Computed values

## gahnite (zinc aluminate), +4.5% [001]/[110] shear strain
MN12-SX results
calculated band gap: 5.8 eV